Calculated properties

With fully quasi-harmonic phonons in HSE06 (with r2SCAN's k-mesh correction), we obtain for Cu3Ge (P63/mmc) a mean linear thermal expansion at 300 K in the full quasi-harmonic approximation by HSE06 of 23.6 10⁻⁶/K.